First-principles data

| crystal | case | method | remark | result |
|---|---|---|---|---|
| amorphous Al2O3 with 7.2 OH per nm² | reaction O-H* + AlMe2(OiPr) → O-AlMe(OiPr)* + CH4 (AlMe2(OiPr) = isopropoxodimethylaluminium) at a full inhibitor layer of (dimethylamino)trimethylsilane (bound by SiMe3(NMe2) + H* → SiC3H9* + C2H7N; 2.7 per nm²), 1.11 nm² cell, gas at 10 Pa | transition-state theory on optB88-vdW//r2SCAN+rVV10 | not checked against measurements; one patch of a glass that a learned potential made; the slab has a lower form; with estimated vibrations | log₁₀ of the net reaction rate per surface site (s⁻¹) at 150 °C, side reactions ignored -4.5; log₁₀ of the net reaction rate per surface site (s⁻¹) at 250 °C, side reactions ignored -4.8; log₁₀ of the net reaction rate per surface site (s⁻¹) at 350 °C, side reactions ignored -5.0 |
| amorphous Si₃N₄ film surface with NH₂ and NH site densities of 4.3 and 4.3 nm⁻², respectively | reaction N-H* + SiH3(NSi2H6) → N-SiH2(NSi2H6)* + H2, 1.16 nm² periodic slab, gas held at 10 Pa | transition-state theory on ωB97M-V//r2SCAN+rVV10 | r2SCAN+rVV10 missed its lab check on sticking probabilities; a lower path may exist; an unconfirmed saddle; its edge-sharing tetrahedra may be unusually reactive; one patch of a glass that a learned potential made; the slab has a lower form; with estimated vibrations | log₁₀ of the net reaction rate per surface site (s⁻¹) at 150 °C, side reactions ignored -6.8; log₁₀ of the net reaction rate per surface site (s⁻¹) at 250 °C, side reactions ignored -5.7; log₁₀ of the net reaction rate per surface site (s⁻¹) at 350 °C, side reactions ignored -5.0; log₁₀ of the net reaction rate per surface site (s⁻¹) at 450 °C, side reactions ignored -4.5 |
| methylated amorphous SiO2 (a model of SiOCH), with 2.8 Si-CH3 and 1.4 OH per nm² | reaction O-H* + RuCpEt(CO)2 → O-Ru(C5H5)(CO)2* + C2H6 (RuCpEt(CO)2 = dicarbonyl(cyclopentadienyl)(ethyl)ruthenium) at a full inhibitor layer of bis(dimethylamino)dimethylsilane (bound by SiMe2(NMe2)2 + H* → SiC4H12N* + C2H7N; 0.7 per nm²), 1.45 nm² cell, gas at 10 Pa | transition-state theory on rev-vdW-DF2//r2SCAN+rVV10 | not checked against measurements; an unconfirmed saddle; one patch of a glass that a learned potential made; the separated products may be too high; the slab may have a lower form; with estimated vibrations | log₁₀ of the net reaction rate per surface site (s⁻¹) at 150 °C, side reactions ignored -20.8; log₁₀ of the net reaction rate per surface site (s⁻¹) at 250 °C, side reactions ignored -17.1; log₁₀ of the net reaction rate per surface site (s⁻¹) at 350 °C, side reactions ignored -14.5 |
| a-HfO₂ (6.7 OH/nm²) | reaction C4H7O2* + H* → C3H8 + CO2* at a full inhibitor layer of butanoic acid (bound by nPrCOOH + OH* → C4H7O2* + H2O; 5.0 per nm²), supercell area of 1.19 nm² | transition-state theory on rev-vdW-DF2//r2SCAN+rVV10 | r2SCAN+rVV10 missed its lab check on layers' densities and losses; a product that is written as adsorbed lies loose; one patch of a glass that a learned potential made; other bonds change too; the loss may only thin the layer; with estimated vibrations | log₁₀ of the net reaction rate per surface site (s⁻¹) at 150 °C, side reactions ignored -20.9; log₁₀ of the net reaction rate per surface site (s⁻¹) at 250 °C, side reactions ignored -14.3; log₁₀ of the net reaction rate per surface site (s⁻¹) at 350 °C, side reactions ignored -9.9; log₁₀ of the net reaction rate per surface site (s⁻¹) at 450 °C, side reactions ignored -6.6 |
| bare W(110) slab | reaction Hf(NMe2)4 → Hf(NMe2)3* + NMe2* (Hf(NMe2)4 = tetrakis(dimethylamido)hafnium) at a full inhibitor layer of methanesulfonic acid (bound by MeSO3H → CH3SO3* + ½ H2; 6.1 per nm²), less one molecule per cell,, 1.48 nm² periodic slab, gas held at 10 Pa | transition-state theory on r2SCAN+rVV10 | not checked against measurements; a lower path may exist; from a constrained structure, not a true saddle; its electronic state is in doubt; the final products' energy is unknown; the inhibitors move aside, over an unknown barrier; with estimated vibrations | log₁₀ of the net reaction rate per surface site (s⁻¹) at 150 °C, side reactions ignored -39.0; log₁₀ of the net reaction rate per surface site (s⁻¹) at 250 °C, side reactions ignored -32.9; log₁₀ of the net reaction rate per surface site (s⁻¹) at 350 °C, side reactions ignored -28.7 |
| bare Ru(0001) slab | reaction NiCp2 → Ni(C5H5)* + C5H5* (NiCp2 = bis(cyclopentadienyl)nickel), 1.01 nm² periodic slab, gas held at 10 Pa | transition-state theory on optB88-vdW//r2SCAN+rVV10 | r2SCAN+rVV10 missed its lab check on sticking probabilities; a higher saddle may lie on the way; crowded by its periodic images; the adsorbed molecule has a nearly broken bond; the product can fall back, so it assumes a further step that takes 1 s; with estimated vibrations | log₁₀ of the net reaction rate per surface site (s⁻¹) at 150 °C, side reactions ignored 4.1; log₁₀ of the net reaction rate per surface site (s⁻¹) at 250 °C, side reactions ignored 3.4; log₁₀ of the net reaction rate per surface site (s⁻¹) at 350 °C, side reactions ignored 2.7; log₁₀ of the net reaction rate per surface site (s⁻¹) at 450 °C, side reactions ignored 2.2 |
| Si(100)-(2×1), with one H on each dimer atom | reaction Si-H* + AsH3 → Si-AsH2* + H2, 1.18 nm² cell, gas at 10 Pa | transition-state theory on r2SCAN+rVV10 | this method missed its lab check on sticking probabilities; with estimated vibrations | log₁₀ of the net reaction rate per surface site (s⁻¹) at 150 °C, side reactions ignored -20.1; log₁₀ of the net reaction rate per surface site (s⁻¹) at 250 °C, side reactions ignored -16.0; log₁₀ of the net reaction rate per surface site (s⁻¹) at 350 °C, side reactions ignored -13.1; log₁₀ of the net reaction rate per surface site (s⁻¹) at 450 °C, side reactions ignored -11.0 |
| bare Mo(110) | reaction [C4H10N]* + MoCl5 → Cl* + [C4H10N]MoCl4 at a full inhibitor layer of butylamine (bound by BuNH2 → C4H10N* + ½ H2; 5.9 per nm²), 1.54 nm² cell, gas at 10 Pa | transition-state theory on r2SCAN+rVV10 | not checked against measurements; each molecule is taken to wait as the bound ion; from a constrained structure, not a true saddle; the adsorbed precursor is ionized, so this holds only at about one per cell; the top may be a constrained point on the way into the layer; with estimated vibrations | log₁₀ of the net reaction rate per surface site (s⁻¹) at 250 °C, side reactions ignored -5.8; log₁₀ of the net reaction rate per surface site (s⁻¹) at 400 °C, side reactions ignored -3.1; log₁₀ of the net reaction rate per surface site (s⁻¹) at 550 °C, side reactions ignored -2.6 |
| bare Cu(111) | reaction SiMe3(NEt2) → C7H18NSi* + H* (by C-H scission; SiMe3(NEt2) = (diethylamino)trimethylsilane), 0.88 nm² cell, gas at 10 Pa | transition-state theory on optB88-vdW//r2SCAN+rVV10 | r2SCAN+rVV10 missed its lab check on sticking probabilities; assumes that the H is carried off | log₁₀ of the net reaction rate per surface site (s⁻¹) at 150 °C, side reactions ignored 1.9; log₁₀ of the net reaction rate per surface site (s⁻¹) at 250 °C, side reactions ignored 1.3; log₁₀ of the net reaction rate per surface site (s⁻¹) at 350 °C, side reactions ignored 1.0; log₁₀ of the net reaction rate per surface site (s⁻¹) at 450 °C, side reactions ignored 0.8 |